Computed values

At the PBEsol+D3(BJ) level, zinc blende aluminium arsenide (space group F-43m) shows a ΔH_f of -0.36 eV atom⁻¹. In experiments on it, the formation enthalpy is -116.3 kJ/mol, or -0.6027 eV/atom (cubic, 298 K).
At the r²SCAN level, NaTaN2 (space group R-3m) ((11-20)-plane biaxial strain: -2.4%, cell clamped out of plane) (remark: doubtful) shows a m_e* of 0.56 m_0.